First-principles data

## Ti2AlN (space group P63/mmc), neutral Al vacancy
PBEsol on r2SCAN geometries results
remark: not checked against measurements
E_f (bulk Al reference): 3.17 eV

## COOH adsorbed on the Mo(110) surface precovered with 2.7 × 10^14 CH2CHCH2/cm², A = 1.12 nm²
RPBE//rev-vdW-DF2 results
remark: the same calculation in rev-vdW-DF2 missed its lab check on clean surfaces
formation energy taking H2O(g), CH4(g) and H2(g) as reference states: 1.68 eV
change in E_ads with respect to the pristine surface (positive = less strongly bound): 0.14 eV

## CH3O on the Al/Sc-terminated (111) surface of Al3Sc
rev-vdW-DF2 results
remark: this method missed its lab check
formation energy taking CH4(g), H2O(g) and H2(g) as reference states: -0.58 eV

## RuCl adsorbed on the Ru(0001) surface precovered with 11.8 × 10^14 O atoms/cm², A = 1.02 nm²
rev-vdW-DF2 results
remark: this method missed its lab check on clean surfaces
ΔEf (vs. Ru(s), HCl(g), H2(g)): 0.88 eV
change in E_ads with respect to the pristine surface (positive = less strongly bound): 1.15 eV

## O interstitial in amorphous In-Ga-Zn-O (In:Ga:Zn = 3:1:1), peroxide configuration when the defect charge is 0, one O coordinated by Ga (2.08 Å) and In (2.11 Å), the other by three In (2.18, 2.24, 2.43 Å), Fermi energy at the conduction band edge, referenced to ½O2
HSE results
remark: a learned potential made the glass; not checked against measurements, and a related check on crystals missed; one site in one model
energy required to form the defect in charge state 0: 1.09 eV
energy required to form the defect in charge state -2: -0.78 eV

## cyclo[CCHCHCHCHCH] adsorbed on Si-terminated C49-TiSi2(021) (axes a < c < b)
r2SCAN+rVV10//rev-vdW-DF2 results
remark: the same calculation in rev-vdW-DF2 missed its lab check
formation energy with CH4(g) and H2(g) as reference states: 6.77 eV

## CH2C(C)CH2 adsorbed on the nitrogen-terminated (10-11) face of epsilon-phase TaN
rev-vdW-DF2 results
remark: this method missed its lab check
formation energy with CH4(g) and H2(g) as reference states: 3.24 eV

## OCHNCHCO/Cu(111)
r2SCAN+rVV10//rev-vdW-DF2 results
remark: the same calculation in rev-vdW-DF2 missed its lab check
ΔEf [H2O(g)/CH4(g)/NH3(g)/H2(g) reference]: 6.05 eV